Calculated properties

the gas-phase ligand exchange Sn(CH3)4 + SiH3N(CH3)2 → Sn(N(CH3)2)(CH3)3 + SiH3CH3; transition-state theory with Eckart tunneling on PW6B95-D3(BJ)//ωB97X-D3(BJ) (remark: not checked against measurements); log10(k_∞/cm³ molecule⁻¹ s⁻¹) at 100 °C -39.2; log10(k_∞/cm³ molecule⁻¹ s⁻¹) at 200 °C -34.3; log10(k_∞/cm³ molecule⁻¹ s⁻¹) at 300 °C -31.1; log10(k_∞/cm³ molecule⁻¹ s⁻¹) at 400 °C -28.8
the gas-phase protolysis SnCl4 + (CH3)2NNH2 → Sn(CH3N(CH3)NH)Cl3 + HCl; transition-state theory with Eckart tunneling on PW6B95-D3(BJ)//ωB97X-D3(BJ) (remark: the same calculation in ωB97M-V missed its lab check on rates); log10(k_∞/cm³ molecule⁻¹ s⁻¹) at 100 °C -22.5; log10(k_∞/cm³ molecule⁻¹ s⁻¹) at 200 °C -20.9; log10(k_∞/cm³ molecule⁻¹ s⁻¹) at 300 °C -19.8; log10(k_∞/cm³ molecule⁻¹ s⁻¹) at 400 °C -19.0
vapor-phase ligand metathesis of Al(C2H5)3 with SiCl(CH3)3 giving Al(C2H5)2Cl and Si(CH2CH3)(CH3)3; transition-state theory with Eckart tunneling on ωB97M-V//ωB97X-D3(BJ) (remark: not checked against measurements); log10(k_∞/cm³ molecule⁻¹ s⁻¹) at 100 °C -27.8; log10(k_∞/cm³ molecule⁻¹ s⁻¹) at 200 °C -25.3; log10(k_∞/cm³ molecule⁻¹ s⁻¹) at 300 °C -23.7; log10(k_∞/cm³ molecule⁻¹ s⁻¹) at 400 °C -22.5
the gas-phase oxidative addition CuI + CH3OH → CuH(CH3O)I; transition-state theory with Eckart tunneling on PW6B95-D3(BJ)//ωB97X-D3(BJ) (remark: the same calculation in ωB97M-V missed its lab check on rates; needs a change of spin, so may be far slower; may be far slower at low pressure; a path in another spin may be far faster); log10(k_∞/cm³ molecule⁻¹ s⁻¹) at 100 °C on the triplet surface -50.2; log10(k_∞/cm³ molecule⁻¹ s⁻¹) at 200 °C on the triplet surface -42.3; log10(k_∞/cm³ molecule⁻¹ s⁻¹) at 300 °C on the triplet surface -37.1; log10(k_∞/cm³ molecule⁻¹ s⁻¹) at 400 °C on the triplet surface -33.3